First-principles data

Crystal, Case, Theory, Remark, Arrhenius Ea for molecular desorption at 250 °C [eV], log10(k_des/s⁻¹) for molecular desorption at 150 °C, log10(k_des/s⁻¹) for molecular desorption at 250 °C, log10(k_des/s⁻¹) for molecular desorption at 350 °C
a-HfO2 slab with 6.7 surface OH per nm², "tetrakis(dimethylamido)hafnium adsorbed on a full inhibitor layer of (dimethylamino)dimethyl(3,3,3-trifluoropropyl)silane (bound by SiMe2(C2H4CF3)(NMe2) + H* → SiC5H10F3* + C2H7N; 1.7 per nm²), 1.19 nm² periodic slab model", transition-state theory on optB88-vdW//r²SCAN+rVV10, not checked against measurements; one patch of a glass that a learned potential made; with estimated vibrations, 0.93, 7.9, 10.1, 11.5